Crystal	Symmetry	System	Functional	Remark	Result
alpha-quartz silica	P3$_2$21	C$_\text{O}$-Cu$_\text{i}$ complex, q = -1	r2SCAN	-	Bader charge of Si (one atom 3.4 Å from the defect's centre) 3.14 e; Bader charge of Si (one atom 3.6 Å from the defect's centre) 3.14 e; Bader charge of O (one atom 3.8 Å from the defect's centre) -1.65 e; Bader charge of O (mean over 2 atoms 4.2 Å from the defect's centre) -1.64 e; Bader charge of Si (one atom 4.3 Å from the defect's centre) 3.23 e; Bader charge of O (one atom 4.6 Å from the defect's centre) -1.64 e
bare Si(100), with buckled dimers (p(2×2))	-	surface Si atom (bonded to 3 Si, and to O of the adsorbate; 0.4 Å below the adsorbate-free surface's top heavy atom) beside reacted Si(OEt)4 (split into C6H15O3Si (on Si) and C2H5O (on Si)), coverage 0.85 per nm²	r2SCAN on r2SCAN+rVV10 geometries	other products may be lower	Bader charge of Si (ground state) 0.28 e; Bader charge of Si (with the core hole, counting its charge) -0.53 e